compound  symmetry  method  remark  formation energy referenced to the I-42d phases of AgGaS2 and AgAlS2 [meV/atom]
Ag4AlGa3S8  C2  sX-LDA  doubtful: it includes the strain energy of another functional's geometry  0.294